Calculated properties

Within PBE, Co3Pd in No. 44 (treated as non-magnetic) is found to have a volume per atom of 11.7 Å³/atom.

Within RPBE, NiCo2S4 in Fd-3m is found to have a volume per atom of 14.9 Å³/atom.

Within PET-OMAD-S (machine-learned potential), NbVN2 in No. 156 is found to have a volume per atom of 9.6 Å³/atom.

Within PBE, In2GaAlN4 in Cm is found to have a volume per atom of 13.5 Å³/atom.